harmonic transition-state theory on RPBE//rev-vdW-DF2 gives the surface step (CH3)3CN* + O* → CH3C(CH2)(CH3)N* + OH* on the (110) face of molybdenum a common logarithm of the rate constant of the forward reaction in s⁻¹ per site, at 200 °C and unit coverages of -5.5, a common logarithm of the rate constant of the forward reaction in s⁻¹ per site, at 300 °C and unit coverages of -2.5, a common logarithm of the rate constant of the forward reaction in s⁻¹ per site, at 400 °C and unit coverages of -0.3 and a log10 of the reverse rate constant in s⁻¹ at 300 °C, per site at unit coverages of 7.5.
harmonic transition-state theory on rev-vdW-DF2 predicts that CH3OH* → CH2OH* + H* on EtCp-precovered Ru(0001) (1.3 EtCp/nm²) (surface cell area 1.59 nm²) (remark: this method missed its lab check on clean surfaces' barriers) has a log10 of the forward rate constant in s⁻¹ at 200 °C of 5.5, a log10 of the forward rate constant in s⁻¹ at 300 °C of 6.6, a log10 of the forward rate constant in s⁻¹ at 400 °C of 7.4 and a log10 of the reverse rate constant in s⁻¹ at 300 °C, per site at unit coverages of 4.6.